[DFT (PBEsol)] SnPb2STe2 (Imm2) (remark: doubtful: it relaxed to a cell whose proportions differ from the given one's by over 8%): highest zone-centre vibration of the computed cell = 162.5 cm⁻¹
[DFT (r2SCAN)] AlBP2 (P-4m2), +1% biaxial strain in the (001) plane: strain normal to the (001) plane = -0.584 %
[rigid-ion Morse (force field)] Zn3CaO4 (Amm2): bulk modulus = 110 GPa
[hybrid DFT (HSE06)] Sn3CaSrO8 (Cm): bulk modulus = 117 GPa
[rev-vdW-DF2] InTlSeCl6 (I-4), uniaxial strain ε = -0.8% along [001]: calculated smallest direct gap = 2.413 eV
[MN15-L] Sn3HgPb2Se6 (C2/m) (remark: doubtful: the gap is so narrow that the bands may be inverted): electron effective mass = 0.16 m_e
[DFT (r2SCAN)] V2TiWS8 (Pmm2): calculated band gap = 0.00 eV
[PBEsol+D3(BJ)] SnC (Imm2), with the lattice vectors of GeC: density of states within about 0.2 eV of the Fermi level = 0.139 states/eV per atom
[r2SCAN-L] Ti2ScN2 (Immm) (remark: doubtful: it includes the strain energy of another functional's geometry): formation energy = -1.64 eV/atom
[DFT (PBEsol)] AlGaAu2O4 (Pnnm): shear modulus (Hill average) = 66.79 GPa, Young's modulus (Hill average) = 178.7 GPa, Poisson's ratio (Hill average) = 0.337, longitudinal speed of sound in a polycrystal = 5.216 km/s, transverse speed of sound in a polycrystal = 2.584 km/s
[BLYP] In2Al2PAs3 (C2/m): density of states within about 0.2 eV of the Fermi level = 0.430 states/eV per atom
[DFT (r2SCAN)] M'-TaYO4, (010) plane strained biaxially by -1.5%, remaining dimensions unchanged: energy relative to the unstrained cell = 8.043 meV/atom, mean in-plane stress, positive in tension = -7.234 GPa
[hybrid DFT (HSE06)] Nb11Os (Immm): volume = 17.4 Å³/atom
[DFT (r2SCAN)] Pt5Ta (Cmmm), at a pressure of 4 GPa: density of states within about 0.2 eV of the Fermi level = 0.686 states/eV per atom
[hybrid DFT (HSE06)] AlPOTeSe2 (P1): calculated band gap = 2.22 eV
[PET-MAD-S 1.6 (machine-learned potential)] A15 V3Ga (Pm-3n), +1.5% biaxial strain in the (001) plane: energy relative to the unstrained cell = 3.580 meV/atom, mean in-plane stress, positive in tension = 2.839 GPa
[BEEF-vdW] Zr3Sb (Pm-3m): density of states within about 0.2 eV of the Fermi level = 1.393 states/eV per atom, mean Fermi velocity = 3.080 10⁵ m/s, Drude plasma energy (mean over directions) = 4.614 eV, resistivity times mean free path, ρλ (mean over directions) = 8.915 10⁻¹⁶ Ω m²
[PBEsol+D3(BJ)] PbCd4Se5 (Imm2): calculated smallest direct gap = 1.617 eV
[DFT (LDA)] BiAsTe2S (P2/m) (remark: without LO-TO splitting): highest zone-center phonon = 238 cm-1
[SevenNet-0+D3(BJ) (machine-learned potential)] AuCuS4Cl2 (C2): highest zone-centre vibration of the computed cell = 471.9 cm⁻¹, energy of mixing from AuS2Cl and CuS2Cl in the C2221 structure = 7.156 meV/atom
[PBEsol+SOC] Pt3Rh (P-6m2), on the lattice of Pt3Au: density of states within about 0.2 eV of the Fermi level = 1.815 states/eV per atom, largest spin moment on one atom = 0.252 μB, largest orbital moment on one atom, in size = 0.015 μB
[DFT (PBEsol)] Ga2AlBP4 (Amm2) (remark: without LO-TO splitting): highest zone-center phonon = 615 cm-1
[BEEF-vdW] GaHf4Si (I422): formation energy = -0.56 eV/atom
[PET-OMat-S+D3(BJ) (machine-learned potential)] TlNa2KBr2Cl2 (P2/m): volume = 28.6 Å³/atom